First-principles data

a single Al adatom on Nb(100) by r2SCAN+rVV10 => distance to the nearest Nb atom (at the easiest hop's saddle) 2.59 Å, height above the clean surface's outermost atom (at the easiest hop's saddle) 1.49 Å, Bader charge (at the easiest hop's saddle) 0.10 e, magnitude of its Hirshfeld spin moment (at the easiest hop's saddle) 0.00 μB